Calculated properties

r²SCAN run on Ag1 Mg1 Tb1 in P6̄2m finished: theoretical density = 6.87 g cm⁻³, decomposition energy ΔE_d (compound minus competing phases) = -24 meV atom⁻¹, density of states at the Fermi energy = 0.75 per eV per atom
r2SCAN+rVV10 run on Cl6 Cs2 Hg1 Ni1 in I4/mmm finished: theoretical density = 4.69 g cm⁻³, decomposition energy ΔE_d (compound minus competing phases) = 33 meV atom⁻¹, cohesion energy = 3.07 eV per atom
r²SCAN run on tetragonal WSi2 in I4/mmm finished: theoretical density = 9.91 g cm⁻³, decomposition energy ΔE_d (compound minus competing phases) = -99 meV atom⁻¹, cohesion energy = 6.08 eV per atom, density of states at the Fermi energy = 0.06 per eV per atom; vs measured: density 9.87 g/cm³ (tetragonal, theoretical density)
r2SCAN+rVV10 run on In1 Mg2 N4 Sb1 in Pmn2₁ finished: theoretical density = 5.13 g cm⁻³, decomposition energy ΔE_d (compound minus competing phases) = -2 meV atom⁻¹, cohesion energy = 4.02 eV per atom